Computed values

1. substitutional As at the Si dangling-bond site (three N neighbours) near the interface between Si3N4 and the polar faces of Al0.25Ga0.75N, amorphous Si3N4 on Al0.25Ga0.75N(000-1) (N face), interface no. 2, 5.1 Å from the interface into the Si3N4: HSE (remark: one site in one model; this method missed its lab check) transition level above valence band of Al0.25Ga0.75N (0/-1) 3.02 eV, transition level above valence band of Al0.25Ga0.75N (-1/-2) 3.57 eV